Formula, Theory, Remark, Energy difference between substitutional Bi and the most stable state of Bi there [eV], Energy of the Bi–vacancy pair on the Rh lattice sites above the Bi ground-state configuration there [eV]
Bi migration in bulk Rh, r²SCAN, this method missed its lab check, 0.00, 1.20